Calculated properties

* BaLa₂PdO₅ (P4/mbm, no. 127): PBEsol R at 589 nm 20.10 %, 589 nm refractive index 2.626, imaginary refractive index (589 nm) 0.000, 193 nm refractive index 2.139, imaginary refractive index (193 nm) 1.139
* HfPdRuGa (F-43m): WC density of states within about 0.2 eV of the Fermi energy 0.657 states/eV per atom, average electron speed at the Fermi level 4.094 10⁵ m/s
* NbB₃ (R3̄m, no. 166): RPA@r2SCAN E_form -0.49 eV/atom
* CdHgSSe (Ima2, no. 46), +2% (001) biaxial strain: B3LYP calculated band gap 1.06 eV
* NaCuIn₂Se₄ (Ama2, no. 40): SevenNet-0+D3(BJ) (machine-learned potential) volume per atom 26.3 A^3/atom
* BaIr₂BAs (I4mm, no. 107), shear strain of +5.4% between the [110] and [001] directions: PET-OMAD-S (machine-learned potential) strain energy 7.285 meV atom⁻¹, shear stress τ 2.346 GPa
* Cs₂Au₂HfSe₄ (C222, no. 21): PBEsol calculated minimum direct band gap 1.188 eV
* Bi₆Se₄S₂Te₃ (Cm, no. 8): PET-MAD-S 1.6+D3(BJ) (machine-learned potential) E_form -0.37 eV/atom